First-principles data

An In atom (bonded to 6 O; 2.64 Å from the defect) at interstitial H (charge +1; as a hydroxyl; nearest metals Zn at 2.4 Å, Zn at 2.4 Å, In at 2.6 Å, Zn at 2.7 Å and In at 2.9 Å) in amorphous InGaZnO4 (cooled at 3 K/ps) was studied in LAK on r²SCAN geometries (remark: such values missed their lab check, which had only other elements; a learned potential made the glass), where its ¹¹⁵In quadrupole coupling C_Q (eQV_zz/h) equals -161 MHz.
Within r²SCAN+rVV10, butylsilane adsorbed on methylated amorphous SiO2 (a model of SiOCH), with 2.8 Si-CH3 and 1.4 OH per nm² (1.45 nm² cell) (remark: not checked against measurements; one patch of a glass that a learned potential made; the slab may have a lower form) is found to have an energy of molecular adsorption, with negative values meaning bound of -0.60 eV.
the gas-phase ion-pair formation e⁻ + GeH3(SiH3) → GeH3⁻ + SiH3⁺ + e⁻ was studied in PBE0-D3(BJ)//ωB97X-D3(BJ) (remark: not checked against measurements), where its 0 K thermochemical threshold energy equals 9.69 eV.
Within r²SCAN+rVV10, non-polar orthorhombic (Pbcn) HfO2 with Ce on 6.25% of the cation sites (clamped to the polar phase's (001) plane at -3% biaxial strain, in its own lowest orientation, one quasi-random Hf30Ce2O64 cell) is found to have an average Bader charge of Ce of 2.43 e, an average Bader charge of Hf of 2.73 e and an average Bader charge of O of -1.36 e.
Within LAK, β′-TaRu (r2SCAN structure) (remark: the lattice has imaginary phonons at 295 K in one or more functionals) is found to have a product of bulk resistivity and electron mean free path for current along a, with constant mean free path of 7.55 ×10⁻¹⁶ Ω m², a product of bulk resistivity and electron mean free path for current along c, with constant mean free path of 4.85 ×10⁻¹⁶ Ω m² and a resistivity times electron mean free path (same λ for all states, from the directional mean of the conductivity) of 6.37 ×10⁻¹⁶ Ω m².
Within scalar-relativistic r²SCAN, an isolated pair of neutral O and Ar atoms (lowest electronic state found) is found to have an energy of the next electron configuration found above the lowest at 0.35 Å separation of 0.03 eV, an energy of the next electron configuration found above the lowest at 0.4 Å separation of 0.87 eV, an energy of the next electron configuration found above the lowest at 1.8 Å separation of 0.10 eV, an energy of the next electron configuration found above the lowest at 2.2 Å separation of 0.82 eV, an energy of the next electron configuration found above the lowest at 2.4 Å separation of 0.44 eV and an energy of the next electron configuration found above the lowest at 2.6 Å separation of 0.24 eV.
Within rev-vdW-DF2//r²SCAN+rVV10, the reaction [C2F3O2]* + HfCl4 → Cl* + [C2F3O2]HfCl3 at a full inhibitor layer of CF3COOH (bound by CF3COOH + NH2* → C2O2F3* + NH3; 3.4 per nm²) on amorphous Si3N4 surface with 4.3 NH2 nm⁻² and 4.3 NH nm⁻² (1.16 nm² cell) (remark: not checked against measurements; its edge-sharing tetrahedra may be unusually reactive; one patch of a glass that a learned potential made; the slab has a lower form) is found to have an apparent activation energy relative to the separated reactants of 1.15 eV, a transition-state energy relative to the adsorbed state of 1.83 eV, a reaction energy from the separated reactants to the adsorbed products of 0.20 eV and a ΔE_rxn (separated reactants → separated products) of 0.36 eV.
An O atom (bonded to 3 In and 1 Zn; 3.91 Å from the defect) at interstitial H (charge -1; as H on metal; nearest metals In at 1.8 Å, In at 2.6 Å, In at 2.7 Å, In at 3.0 Å and In at 3.1 Å) in In-Zn-O in the amorphous phase (In:Zn at. ratio 5:1) was studied in HSE06 on r²SCAN geometries (remark: such values missed their lab check; a learned potential made the glass; usually not the lowest form at this charge), where its C_Q (e²qQ/h) of ¹⁷O equals -2.86 MHz.
Within r²SCAN-D4//ωB97X-D3(BJ), the gas-phase dissociation Si(CH2tBu)Cl3 → SiCl3 + CH2tBu (remark: not checked against measurements) is found to have a dissociation energy at 0 K of 3.49 eV.
Within rev-vdW-DF2//r²SCAN+rVV10, the reaction [C5H14NSi]* + AlMe3 → Me* + [C5H14NSi]AlMe2* (AlMe3 = trimethylaluminium) at a full inhibitor layer of (dimethylamino)trimethylsilane (bound by SiMe3(NMe2) → SiC5H14N* + ½ H2; 2.0 per nm²) on pristine W(110) (1.48 nm² cell) (remark: not checked against measurements; from a constrained structure, not a true saddle) is found to have an apparent activation energy relative to the separated reactants of -0.26 eV and a transition-state energy relative to the adsorbed state of 0.17 eV.
a doubly H-occupied O vacancy in amorphous indium gallium zinc oxide (In:Ga:Zn = 5:1:3) was studied in DD-PBE0 (remark: a learned potential made the glass; not checked against measurements; a larger cell would probably lower r2SCAN's barrier at most sites), where its standard deviation across sites of the minimum single-step activation energy for 2 M–H → M–H + OH (M = metal, q = 0) equals 0.39 eV and its scatter across sites (one standard deviation) of the lowest single-hop barrier to association of two cation-bound H atoms into H2 in charge state 0 equals 0.25 eV.
Within r²SCAN+rVV10, a substrate-free (100) film of beta-Ga2O3 (C2/m) made up of 6 cationic layers (indexed on a 12.2 × 3.0 × 5.8 Å cell, in-plane lattice relaxed, with areas as cut, bare) (remark: not checked against measurements) is found to have an E_surf (mean of both faces) of 0.86 J m⁻², an energy relative to the bulk β (C2/m) phase of 157.5 meV per cation and a magnitude of the vacuum potential step across the slab of 0.00 eV.